Relaxed structures from a DFT study of interstitial O near the interface of SiO2 on Si(001) (model 3)

They can include metastable forms and reference structures, such as a clean host or a free molecule. Learned potentials proposed many of the starting structures, and made any amorphous part.

A periodic cell (H6O70Si133, charge -2), relaxed in r2SCAN:
209
Lattice="10.8886 0 0 0 10.8886 0 0.5359 0.1607 30.0152" pbc="T T T"
O 2.861 8.151 0.131
O 8.36 2.626 0.209
Si 1.707 7.069 0.622
Si 3.983 9.275 0.612
Si 4.439 4.078 0.67
Si 1.329 1.286 0.751
Si 7.281 1.523 0.809
Si 9.457 3.7 0.827
Si 7.497 7.359 0.807
Si 9.182 9.073 0.783
Si 2.919 0.023 1.922
Si 2.855 5.381 1.87
Si 8.361 5.446 1.926
Si 0.14 8.175 1.963
Si 5.611 8.201 1.959
Si 5.724 2.755 2.089
Si 8.332 10.809 2.128
Si 0.047 2.57 2.208
Si 4.269 1.361 3.35
Si 1.517 4.039 3.331
Si 4.265 6.746 3.278
Si 9.775 6.686 3.307
Si 1.57 9.538 3.277
Si 7.037 4.148 3.429
Si 6.881 9.538 3.447
Si 9.645 1.223 3.574
Si 8.343 8.037 4.572
Si 2.901 8.137 4.634
Si 2.881 2.716 4.704
Si 0.193 5.385 4.737
Si 5.6 5.471 4.741
Si 0.288 10.803 4.726
Si 5.564 0.026 4.801
Si 8.31 2.717 4.804
Si 9.873 9.255 5.859
Si 1.516 1.361 6.109
Si 4.194 4.13 6.078
Si 9.692 4.07 6.127
Si 1.564 6.779 6.054
Si 6.974 6.844 6.095
Si 4.184 9.515 6.086
Si 6.812 1.502 6.166
O 8.861 10.25 6.628
Si 8.308 5.444 7.442
Si 0.194 8.077 7.441
Si 5.581 8.211 7.45
Si 11.02 2.708 7.481
Si 5.491 2.83 7.505
Si 2.87 5.461 7.47
Si 2.847 10.883 7.456
Si 8.044 0.252 7.696
Si 4.166 1.397 8.818
Si 1.488 4.091 8.822
Si 6.934 4.135 8.842
Si 9.654 6.804 8.81
Si 4.22 6.853 8.835
Si 1.456 9.538 8.804
Si 9.623 1.461 8.936
Si 6.811 9.585 8.933
Si 8.275 8.186 10.126
Si 5.465 0.086 10.239
Si 2.84 2.748 10.189
Si 11.002 5.435 10.168
Si 5.582 5.492 10.191
Si 2.827 8.215 10.178
Si 10.986 10.886 10.182
Si 8.256 2.815 10.264
Si 1.484 1.368 11.528
Si 4.231 4.107 11.543
Si 1.49 6.79 11.517
Si 6.953 6.85 11.549
Si 9.605 9.511 11.513
Si 6.846 1.439 11.585
Si 9.658 4.139 11.602
Si 4.125 9.616 11.577
Si 10.941 8.105 12.82
Si 5.557 8.253 12.808
Si 8.193 10.864 12.807
Si 11.034 2.728 12.861
Si 2.895 5.468 12.88
Si 8.3 5.495 12.943
Si 5.533 2.806 13.001
Si 2.797 10.95 12.975
Si 9.578 1.327 14.071
Si 1.392 9.447 14.14
Si 1.555 4.069 14.218
Si 4.265 6.915 14.196
Si 9.65 6.825 14.339
Si 6.861 9.551 14.253
Si 4.167 1.44 14.387
Si 6.95 4.182 14.353
Si 10.848 10.76 15.382
Si 8.358 2.692 15.519
Si 2.799 8.194 15.503
Si 11.089 5.406 15.571
Si 5.743 5.783 15.641
Si 8.244 8.225 15.632
Si 5.557 10.928 15.667
Si 3.029 3.004 15.753
O 1.042 0.885 16.101
Si 10.09 3.666 16.765
Si 7.242 1.173 16.913
Si 4.197 4.661 16.86
Si 1.774 6.582 16.866
Si 3.988 9.641 16.883
Si 9.37 9.784 16.905
Si 0.8 2.027 17.219
O 2.315 2.625 17.248
Si 6.9 7.147 17.239
O 2.993 5.636 17.437
O 8.316 10.932 17.456
H 3.086 10.559 17.637
H 9.7 4.039 18.14
O 6.717 2.013 18.223
O 4.984 4.042 18.156
O 1.053 7.239 18.18
O 9.954 9.022 18.252
Si 5.371 8.54 18.368
O 11.191 1.242 18.554
Si 6.283 3.425 18.873
O 7.534 4.467 18.917
O 9.546 6.448 18.947
Si 10.597 7.693 18.931
Si 7.965 6.038 19.109
O 5.988 9.812 19.247
O 4.775 7.518 19.534
Si 10.907 1.23 20.131
O 5.824 3.135 20.388
O 11.037 8.113 20.438
O 9.317 1.159 20.497
O 0.646 2.586 20.723
O 7.717 6.327 20.716
Si 5.653 10.39 20.722
O 0.69 10.764 20.74
O 4.669 0.781 20.767
O 3.244 2.93 21.042
Si 4.574 7.659 21.135
Si 4.719 2.332 21.235
O 1.597 4.946 21.424
Si 10.933 9.42 21.379
O 7.035 10.876 21.387
O 3.051 7.244 21.492
Si 8.596 0.232 21.624
Si 1.775 3.326 21.595
O 4.92 9.194 21.55
O 9.353 9.69 21.648
O 5.527 6.679 21.993
Si 7.025 6.101 22.164
Si 2.348 6.055 22.33
O 6.998 4.538 22.626
O 5.225 2.504 22.77
O 0.799 9.15 22.776
O 8.768 0.947 23.056
O 1.522 2.823 23.108
O 3.49 5.228 23.127
O 1.365 6.682 23.442
O 7.742 6.933 23.36
Si 6.225 3.482 23.594
H 1.989 3.234 23.843
Si 0.687 8.055 23.955
O 10.042 7.733 24.26
O 7.232 2.545 24.441
Si 8.113 1.187 24.505
O 5.368 4.344 24.663
Si 3.945 5.098 24.664
Si 8.607 7.193 24.704
O 7.204 10.779 24.91
O 2.781 4.174 25.323
O 4.075 6.554 25.336
O 1.389 8.615 25.277
O 9.343 1.414 25.528
O 8.761 5.796 25.524
O 7.973 8.343 25.66
O 5.461 8.811 25.753
Si 6.911 9.539 25.93
H 2.866 10.572 25.882
O 0.791 2.656 26.165
Si 4.566 7.634 26.447
Si 2.166 9.416 26.451
Si 2.069 3.532 26.631
Si 10.185 2.209 26.654
O 9.384 3.587 26.975
Si 9.003 5.168 27.004
O 3.259 8.364 27.064
O 3.156 2.583 27.35
O 5.322 4.119 27.428
O 6.994 10.18 27.416
O 5.421 6.798 27.545
O 1.103 9.936 27.549
O 1.659 4.755 27.586
O 5.411 1.41 27.745
O 10.22 5.997 27.704
O 7.628 5.339 27.825
O 10.374 1.163 27.876
Si 4.609 2.783 28.038
Si 6.048 5.411 28.123
Si 6.187 0.189 28.505
Si 0.61 5.483 28.582
Si 11.057 10.754 28.597
O 9.956 9.742 29.216
O 5.134 10.101 29.245
O 1.42 6.673 29.304
H 7.719 7.298 29.388
O 7.213 0.876 29.528
O 4.465 3.075 29.618
O 10.936 4.376 29.6
O 5.797 5.318 29.721
H 2.358 2.447 29.812
O 1.04 0.35 29.855

A periodic cell (H6O70Si133), relaxed in r2SCAN:
209
Lattice="10.8886 0 0 0 10.8886 0 0.5359 0.1607 30.0152" pbc="T T T"
O 2.844 8.167 0.139
O 8.33 2.7 0.224
Si 4.428 4.087 0.613
Si 1.687 7.078 0.591
Si 3.961 9.293 0.612
Si 1.315 1.248 0.692
Si 7.487 7.357 0.741
Si 9.177 9.077 0.717
Si 7.271 1.549 0.756
Si 9.454 3.756 0.816
Si 2.846 5.381 1.824
Si 5.615 8.187 1.916
Si 2.861 0.01 1.958
Si 5.699 2.755 2.046
Si 8.349 5.502 1.957
Si 0.122 8.184 1.954
Si 0.062 2.573 2.139
Si 8.343 10.828 2.061
Si 4.259 6.734 3.229
Si 4.255 1.363 3.319
Si 1.516 4.027 3.272
Si 1.484 9.546 3.334
Si 7.009 4.146 3.392
Si 9.745 6.769 3.365
Si 6.896 9.544 3.37
Si 9.654 1.246 3.509
Si 2.893 8.121 4.598
Si 5.602 0.024 4.718
Si 2.87 2.707 4.685
Si 0.184 5.355 4.673
Si 5.583 5.452 4.713
Si 8.319 8.159 4.685
Si 8.316 2.719 4.758
Si 0.171 10.826 4.806
Si 1.569 6.705 5.963
Si 4.263 9.485 5.986
Si 1.519 1.345 6.098
Si 6.949 1.366 6.114
Si 4.235 4.063 6.061
Si 9.709 4.053 6.099
Si 6.965 6.81 6.068
Si 9.677 9.478 6.119
Si 0.188 8.005 7.305
Si 2.95 10.851 7.346
Si 2.888 5.423 7.431
Si 8.323 5.441 7.43
Si 5.597 8.172 7.423
Si 0.149 2.696 7.489
Si 5.578 2.728 7.454
Si 8.321 10.892 7.479
Si 1.685 9.294 8.541
Si 4.196 1.363 8.782
Si 1.506 4.087 8.809
Si 6.91 4.136 8.804
Si 4.253 6.794 8.8
Si 9.693 6.801 8.788
Si 6.914 9.556 8.813
Si 9.539 1.486 8.878
O 0.579 10.18 9.314
Si 8.301 8.185 10.127
Si 2.853 2.727 10.174
Si 8.2 2.825 10.231
Si 11.019 5.432 10.16
Si 5.586 5.469 10.187
Si 2.896 8.138 10.16
Si 5.541 10.941 10.161
Si 10.753 0.229 10.416
Si 4.212 4.11 11.545
Si 1.473 6.805 11.51
Si 6.952 6.85 11.536
Si 4.166 9.611 11.521
Si 1.483 1.44 11.601
Si 6.826 1.433 11.571
Si 9.648 4.134 11.571
Si 9.502 9.545 11.617
Si 10.932 8.125 12.843
Si 5.555 8.255 12.826
Si 11.015 2.779 12.929
Si 2.868 5.483 12.899
Si 8.296 5.496 12.944
Si 8.107 10.89 12.903
Si 5.519 2.804 13.011
Si 2.818 10.946 12.964
Si 9.552 1.348 14.108
Si 1.403 9.46 14.149
Si 4.255 6.917 14.21
Si 1.528 4.117 14.275
Si 6.805 9.553 14.325
Si 4.163 1.435 14.406
Si 6.942 4.187 14.361
Si 9.64 6.831 14.354
Si 10.854 10.78 15.405
Si 2.791 8.198 15.535
Si 8.34 2.711 15.577
Si 11.063 5.435 15.639
Si 5.737 5.787 15.663
Si 8.236 8.234 15.664
Si 5.515 10.934 15.74
Si 3.015 3.007 15.78
O 1.045 0.922 16.091
Si 10.083 3.674 16.822
Si 4.192 4.659 16.886
Si 1.767 6.596 16.917
Si 3.947 9.645 16.942
Si 9.378 9.792 16.936
Si 7.227 1.177 16.963
Si 0.798 2.029 17.25
O 2.311 2.631 17.273
Si 6.893 7.153 17.264
O 2.989 5.639 17.45
O 8.318 10.939 17.464
H 3.017 10.537 17.69
O 4.988 4.033 18.161
H 9.705 4.036 18.201
O 1.063 7.258 18.228
O 6.716 2.012 18.271
O 9.963 9.026 18.267
Si 5.36 8.547 18.4
O 11.173 1.205 18.547
Si 6.281 3.432 18.91
O 7.531 4.474 18.915
O 9.541 6.458 18.95
Si 10.595 7.702 18.972
Si 7.964 6.04 19.134
O 5.981 9.825 19.252
O 4.779 7.512 19.547
Si 10.902 1.226 20.136
O 5.813 3.163 20.417
O 9.313 1.162 20.501
O 11.015 8.122 20.476
O 0.649 2.597 20.673
O 7.705 6.331 20.726
Si 5.649 10.402 20.736
O 4.673 0.797 20.768
O 0.691 10.769 20.751
O 3.236 2.934 21.052
Si 4.563 7.666 21.152
Si 4.71 2.342 21.258
O 1.589 4.958 21.382
Si 10.932 9.436 21.415
O 7.035 10.877 21.392
O 3.035 7.26 21.486
Si 8.591 0.25 21.642
Si 1.758 3.34 21.574
O 4.911 9.203 21.551
O 9.356 9.714 21.69
O 5.514 6.683 22.004
Si 7.011 6.106 22.18
Si 2.328 6.06 22.308
O 6.991 4.545 22.641
O 5.22 2.506 22.79
O 0.811 9.164 22.801
O 8.745 0.99 23.061
O 1.465 2.845 23.081
O 3.471 5.232 23.103
O 1.335 6.671 23.418
O 7.729 6.954 23.36
Si 6.213 3.494 23.612
H 1.935 3.243 23.822
Si 0.682 8.045 23.957
O 10.034 7.744 24.262
Si 8.094 1.205 24.516
O 7.212 2.563 24.477
Si 3.919 5.112 24.641
O 5.344 4.367 24.663
Si 8.6 7.203 24.7
O 7.196 10.788 24.915
O 2.752 4.191 25.301
O 4.036 6.567 25.321
O 1.395 8.569 25.288
O 9.324 1.413 25.544
O 8.747 5.794 25.505
O 7.968 8.344 25.669
O 5.452 8.809 25.709
H 2.858 10.569 25.821
Si 6.897 9.536 25.913
O 0.775 2.664 26.156
Si 4.557 7.644 26.415
Si 2.174 9.418 26.42
Si 2.052 3.544 26.606
Si 10.174 2.217 26.651
O 9.38 3.596 26.987
Si 8.993 5.174 26.981
O 3.275 8.393 27.066
O 3.143 2.594 27.32
O 5.318 4.126 27.404
O 6.95 10.154 27.417
O 5.418 6.808 27.515
O 1.116 9.957 27.519
O 1.654 4.759 27.584
O 5.398 1.418 27.714
O 10.208 6.017 27.679
O 7.625 5.348 27.817
O 10.376 1.181 27.889
Si 4.596 2.792 27.995
Si 6.042 5.421 28.084
Si 6.171 0.207 28.478
Si 0.599 5.512 28.545
Si 11.05 10.744 28.557
O 9.947 9.709 29.153
O 1.399 6.712 29.276
H 7.739 7.277 29.323
O 5.112 10.171 29.285
O 7.228 0.907 29.472
O 4.448 3.078 29.585
O 10.928 4.434 29.602
H 2.373 2.353 29.716
O 5.787 5.333 29.69
O 0.999 0.286 29.866

A periodic cell (H6O70Si133), relaxed in r2SCAN:
209
Lattice="10.8886 0 0 0 10.8886 0 0.5359 0.1607 30.0152" pbc="T T T"
O 2.787 8.216 0.14
O 8.301 2.73 0.229
Si 4.367 4.128 0.617
Si 1.632 7.124 0.589
Si 3.908 9.339 0.611
Si 1.259 1.31 0.696
Si 7.416 7.408 0.739
Si 9.101 9.122 0.715
Si 7.225 1.59 0.754
Si 9.415 3.8 0.818
Si 2.791 5.431 1.836
Si 2.805 0.065 1.947
Si 8.302 5.556 1.937
Si 0.047 8.231 1.934
Si 5.55 8.234 1.929
Si 5.653 2.804 2.035
Si 8.273 10.869 2.076
Si 10.911 2.639 2.165
Si 4.194 6.787 3.246
Si 4.2 1.422 3.302
Si 1.463 4.111 3.316
Si 1.397 9.599 3.299
Si 6.958 4.215 3.364
Si 9.689 6.817 3.364
Si 6.816 9.592 3.394
Si 9.601 1.29 3.506
Si 2.775 8.173 4.569
Si 5.498 0.078 4.732
Si 2.835 2.766 4.685
Si 8.271 2.798 4.715
Si 0.137 5.459 4.733
Si 5.545 5.508 4.715
Si 8.256 8.194 4.681
Si 0.111 10.862 4.808
Si 6.88 1.472 6.045
Si 4.061 9.565 5.958
Si 1.466 1.404 6.076
Si 4.193 4.131 6.064
Si 9.648 4.11 6.099
Si 1.496 6.844 6.062
Si 6.905 6.873 6.088
Si 9.597 9.512 6.118
Si 5.417 8.249 7.307
Si 8.254 0.113 7.372
Si 5.547 2.789 7.445
Si 2.858 5.488 7.45
Si 2.8 10.912 7.421
Si 11.004 2.739 7.463
Si 8.283 5.481 7.451
Si 11.001 8.159 7.456
Si 6.671 9.765 8.565
Si 4.161 1.416 8.758
Si 9.642 1.364 8.829
Si 1.538 4.059 8.801
Si 6.948 4.103 8.819
Si 9.782 6.683 8.831
Si 4.236 6.852 8.816
Si 1.475 9.529 8.803
O 7.495 8.623 9.357
Si 5.486 0.115 10.145
Si 2.877 2.73 10.183
Si 8.297 2.735 10.199
Si 0.216 5.349 10.198
Si 5.624 5.474 10.186
Si 2.848 8.185 10.179
Si 11.018 10.868 10.183
Si 8.525 7.889 10.36
Si 1.539 1.327 11.529
Si 6.895 1.384 11.544
Si 4.276 4.085 11.542
Si 1.541 6.753 11.54
Si 4.225 9.565 11.52
Si 9.707 4.044 11.579
Si 9.708 9.472 11.572
Si 7.016 6.69 11.668
Si 5.624 8.199 12.829
Si 8.227 10.814 12.816
Si 11.087 2.667 12.893
Si 2.944 5.433 12.916
Si 11.024 8.052 12.893
Si 5.593 2.756 12.999
Si 8.367 5.35 13.025
Si 2.882 10.889 12.961
Si 9.613 1.273 14.091
Si 4.318 6.873 14.228
Si 1.484 9.403 14.179
Si 1.59 4.034 14.25
Si 6.916 9.503 14.281
Si 4.23 1.389 14.39
Si 6.992 4.088 14.422
Si 9.7 6.757 14.375
Si 10.909 10.717 15.41
Si 8.416 2.62 15.591
Si 11.14 5.364 15.634
Si 2.86 8.145 15.568
Si 5.795 5.735 15.68
Si 8.295 8.169 15.666
Si 5.614 10.89 15.697
Si 3.078 2.949 15.774
O 1.085 0.875 16.094
Si 10.145 3.62 16.824
Si 4.248 4.601 16.892
Si 1.828 6.533 16.94
Si 4.038 9.621 16.913
Si 9.438 9.724 16.941
Si 7.301 1.108 16.977
Si 0.856 1.98 17.257
O 2.375 2.57 17.268
Si 6.941 7.112 17.279
O 3.047 5.572 17.471
O 8.369 10.853 17.489
H 3.123 10.549 17.637
O 5.049 3.964 18.157
H 9.747 3.993 18.194
O 6.786 1.955 18.277
O 1.111 7.172 18.256
O 10.031 8.959 18.266
Si 5.408 8.527 18.403
O 0.339 1.163 18.557
Si 6.342 3.374 18.914
O 7.583 4.429 18.93
O 9.585 6.404 18.982
Si 10.646 7.641 18.993
Si 8.005 5.998 19.149
O 6.019 9.803 19.265
O 4.777 7.507 19.537
Si 10.935 1.199 20.143
O 5.866 3.11 20.419
O 9.343 1.142 20.498
O 11.052 8.09 20.494
O 0.679 2.574 20.677
O 7.719 6.31 20.732
Si 5.666 10.386 20.742
O 4.68 0.776 20.772
O 0.714 10.742 20.769
O 3.267 2.946 21.011
Si 4.56 7.655 21.142
Si 4.727 2.326 21.248
O 1.592 4.945 21.397
Si 10.945 9.411 21.425
O 7.048 10.873 21.398
O 3.031 7.254 21.482
Si 8.609 0.234 21.638
Si 1.792 3.326 21.566
O 4.922 9.187 21.551
O 9.365 9.692 21.675
O 5.509 6.662 21.982
Si 7.005 6.098 22.178
Si 2.329 6.057 22.314
O 6.985 4.541 22.644
O 5.205 2.507 22.789
O 0.798 9.151 22.828
O 8.763 0.973 23.059
O 1.535 2.808 23.071
O 3.479 5.234 23.104
O 1.344 6.668 23.434
O 7.698 6.96 23.363
Si 6.202 3.491 23.611
H 1.983 3.229 23.813
Si 0.662 8.027 23.978
O 10.014 7.706 24.257
Si 8.094 1.204 24.503
O 7.21 2.559 24.46
Si 3.918 5.12 24.645
O 5.337 4.361 24.67
Si 8.568 7.205 24.704
O 7.187 10.795 24.904
O 2.739 4.213 25.303
O 4.034 6.579 25.317
O 1.336 8.557 25.329
O 9.314 1.422 25.54
O 8.687 5.8 25.519
O 7.953 8.362 25.668
O 5.434 8.83 25.702
H 2.792 10.574 25.814
Si 6.879 9.555 25.91
O 0.743 2.703 26.142
Si 4.54 7.665 26.41
Si 2.132 9.422 26.438
Si 10.15 2.24 26.644
Si 2.021 3.575 26.602
O 9.342 3.608 26.99
Si 8.95 5.184 26.993
O 3.256 8.409 27.062
O 3.101 2.618 27.324
O 5.273 4.157 27.412
O 6.916 10.187 27.41
O 5.404 6.837 27.513
O 1.619 4.792 27.576
O 1.1 9.968 27.564
O 5.358 1.451 27.722
O 10.167 6.034 27.68
O 7.591 5.352 27.845
O 10.363 1.208 27.881
Si 4.551 2.822 28.003
Si 6.005 5.447 28.093
Si 6.137 0.237 28.475
Si 0.564 5.539 28.543
Si 11.015 10.775 28.572
O 9.889 9.757 29.154
O 1.36 6.743 29.269
H 7.655 7.33 29.323
O 5.08 10.2 29.284
O 7.194 0.941 29.468
O 4.389 3.116 29.59
O 10.9 4.461 29.603
H 2.295 2.402 29.697
O 5.726 5.373 29.695
O 0.929 0.335 29.899

A periodic cell (H6O70Si133), relaxed in r2SCAN:
209
Lattice="10.8886 0 0 0 10.8886 0 0.5359 0.1607 30.0152" pbc="T T T"
O 2.86 8.151 0.129
O 8.36 2.63 0.2
Si 4.432 4.08 0.629
Si 1.701 7.065 0.584
Si 3.981 9.281 0.581
Si 1.31 1.277 0.712
Si 9.178 9.073 0.739
Si 7.276 1.521 0.767
Si 9.458 3.714 0.789
Si 7.481 7.357 0.755
Si 2.853 5.381 1.846
Si 2.91 0.03 1.901
Si 8.343 5.453 1.897
Si 0.14 8.173 1.937
Si 5.613 8.197 1.938
Si 5.716 2.752 2.055
Si 8.333 10.815 2.097
Si 0.05 2.583 2.183
Si 4.274 1.355 3.326
Si 1.519 4.044 3.311
Si 4.267 6.738 3.252
Si 9.771 6.682 3.277
Si 1.563 9.54 3.257
Si 7.028 4.141 3.397
Si 6.891 9.537 3.419
Si 9.65 1.224 3.541
Si 8.343 8.032 4.569
Si 2.903 8.137 4.617
Si 2.885 2.711 4.692
Si 0.196 5.393 4.721
Si 5.599 5.46 4.725
Si 0.277 10.805 4.718
Si 5.575 0.026 4.786
Si 8.313 2.715 4.787
Si 9.871 9.254 5.854
Si 1.572 6.778 6.037
Si 1.513 1.36 6.093
Si 4.194 4.124 6.069
Si 9.692 4.077 6.107
Si 6.966 6.834 6.078
Si 4.188 9.52 6.067
Si 6.817 1.505 6.151
O 8.841 10.194 6.665
Si 8.304 5.448 7.436
Si 0.209 8.076 7.425
Si 5.581 8.211 7.444
Si 2.848 10.889 7.45
Si 0.133 2.712 7.473
Si 5.492 2.829 7.498
Si 2.872 5.463 7.456
Si 8.041 0.256 7.69
Si 4.165 1.402 8.813
Si 1.487 4.1 8.813
Si 6.928 4.138 8.838
Si 9.654 6.813 8.794
Si 4.219 6.852 8.826
Si 1.456 9.544 8.797
Si 9.625 1.459 8.924
Si 6.805 9.596 8.925
Si 8.272 8.193 10.131
Si 5.46 0.087 10.246
Si 2.838 2.755 10.195
Si 5.579 5.495 10.199
Si 11.001 5.451 10.169
Si 2.823 8.215 10.185
Si 10.99 10.896 10.189
Si 8.259 2.812 10.267
Si 1.485 1.376 11.541
Si 1.485 6.795 11.525
Si 9.605 9.521 11.515
Si 6.849 1.435 11.586
Si 4.228 4.114 11.555
Si 9.658 4.148 11.601
Si 6.95 6.853 11.553
Si 4.127 9.613 11.587
Si 10.943 8.108 12.845
Si 5.56 8.254 12.84
Si 8.193 10.871 12.832
Si 11.033 2.735 12.89
Si 2.888 5.477 12.908
Si 5.539 2.807 13.021
Si 8.299 5.503 12.964
Si 2.801 10.956 12.999
Si 9.572 1.337 14.098
Si 4.264 6.914 14.224
Si 1.395 9.453 14.163
Si 1.548 4.08 14.252
Si 6.869 9.553 14.281
Si 4.178 1.438 14.412
Si 6.95 4.189 14.376
Si 9.651 6.828 14.365
Si 10.857 10.775 15.419
Si 2.799 8.198 15.54
Si 8.357 2.702 15.564
Si 11.085 5.412 15.618
Si 5.746 5.786 15.679
Si 8.254 8.233 15.67
Si 5.561 10.927 15.703
Si 3.034 3.005 15.787
O 1.057 0.915 16.096
Si 10.097 3.664 16.814
Si 4.2 4.66 16.9
Si 1.776 6.589 16.91
Si 3.986 9.648 16.916
Si 7.242 1.175 16.954
Si 9.385 9.793 16.951
Si 0.812 2.022 17.255
O 2.324 2.627 17.277
Si 6.906 7.154 17.268
O 2.995 5.637 17.459
O 8.323 10.939 17.478
H 3.078 10.577 17.646
O 4.988 4.038 18.182
H 9.705 4.037 18.185
O 1.059 7.251 18.213
O 6.714 2.015 18.251
O 9.965 9.025 18.282
Si 5.372 8.548 18.4
O 11.194 1.199 18.554
Si 6.287 3.428 18.911
O 7.538 4.47 18.916
O 9.551 6.45 18.951
Si 10.601 7.695 18.974
Si 7.975 6.035 19.136
O 5.988 9.825 19.257
O 4.777 7.515 19.541
Si 10.918 1.216 20.142
O 5.833 3.141 20.419
O 9.327 1.148 20.495
O 11.033 8.111 20.476
O 0.661 2.587 20.684
O 7.72 6.326 20.728
Si 5.658 10.393 20.744
O 4.678 0.785 20.782
O 0.705 10.759 20.759
O 3.251 2.934 21.046
Si 4.57 7.656 21.148
Si 4.721 2.333 21.262
O 1.595 4.948 21.405
Si 10.945 9.424 21.419
O 7.047 10.868 21.395
O 3.045 7.247 21.489
Si 8.605 0.238 21.638
Si 1.774 3.328 21.582
O 4.924 9.19 21.557
O 9.368 9.701 21.687
O 5.523 6.666 21.991
Si 7.019 6.094 22.177
Si 2.345 6.05 22.322
O 7.005 4.533 22.633
O 5.224 2.505 22.795
O 0.82 9.15 22.807
O 8.766 0.983 23.054
O 1.498 2.819 23.087
O 3.493 5.22 23.109
O 1.369 6.667 23.444
O 7.727 6.94 23.364
Si 6.228 3.486 23.61
H 1.976 3.214 23.824
Si 0.69 8.034 23.967
O 10.041 7.713 24.247
Si 8.109 1.193 24.506
O 7.228 2.551 24.469
Si 3.941 5.1 24.647
O 5.372 4.364 24.668
Si 8.606 7.188 24.699
O 7.205 10.774 24.89
O 2.783 4.163 25.301
O 4.051 6.556 25.327
O 1.373 8.572 25.31
O 9.334 1.398 25.54
O 8.749 5.786 25.515
O 7.984 8.339 25.661
O 5.466 8.803 25.721
H 2.849 10.561 25.838
Si 6.914 9.532 25.901
O 0.786 2.65 26.148
Si 4.567 7.635 26.421
Si 2.171 9.408 26.439
Si 10.184 2.205 26.644
Si 2.065 3.527 26.602
O 9.389 3.583 26.981
Si 8.996 5.16 26.989
O 3.279 8.379 27.065
O 3.145 2.579 27.338
O 5.316 4.116 27.417
O 6.989 10.171 27.394
O 5.427 6.798 27.522
O 1.659 4.753 27.56
O 1.131 9.941 27.56
O 5.407 1.41 27.73
O 10.208 5.998 27.697
O 7.63 5.328 27.829
O 10.386 1.17 27.882
Si 4.599 2.781 28.012
Si 6.046 5.411 28.094
Si 6.186 0.187 28.468
Si 0.61 5.484 28.543
Si 11.056 10.748 28.577
O 9.945 9.725 29.18
O 5.137 10.106 29.231
O 1.416 6.676 29.277
H 7.71 7.312 29.335
O 7.219 0.865 29.499
O 4.452 3.069 29.601
O 10.954 4.384 29.587
H 2.33 2.411 29.742
O 5.786 5.326 29.7
O 0.994 0.315 29.885
